Computed values

harmonic transition-state theory on RPBE//rev-vdW-DF2 gives the dissociation of Ru(CH<sub>2</sub>CHCHCH<sub>2</sub>)(CO)<sub>3</sub>* into Ru(CO)<sub>3</sub>* and CH<sub>2</sub>CHCHCH<sub>2</sub>* on the Ru(0001) surface precovered with CH<sub>2</sub>CHCHCH<sub>2</sub> at 1.9 nm⁻² (slab cell with a surface area of 1.59 nm²) (remark: a ligand is bound by another atom than usual; may be too fast, as any rise to the separated fragments isn't counted) a log10 of the forward rate constant in s⁻¹ at 200 °C of 2.6, a log10 of the forward rate constant in s⁻¹ at 300 °C of 4.4 and a log10 of the forward rate constant in s⁻¹ at 400 °C of 5.7.

harmonic transition-state theory on optB88-vdW//rev-vdW-DF2 predicts that the reaction cyclo[CH2CH2CH2CH2CH2CH2CHCH]* → cyclo[CH2CH2CH2CHCH2CH2CHCH]* + H* on Rh(100) (remark: the same calculation in rev-vdW-DF2 missed its lab check on barriers) has a log10 of the forward rate constant in s⁻¹ at 200 °C of 6.2, a log10 of the forward rate constant in s⁻¹ at 300 °C of 7.2, a log10 of the forward rate constant in s⁻¹ at 400 °C of 8.0, a lg(k<sub>rev</sub>/s⁻¹) at 300 °C, site-normalised, unit coverages of 7.4 and a log10 of the probability of reaction per surface impingement from the gas at 300 °C of 0.0.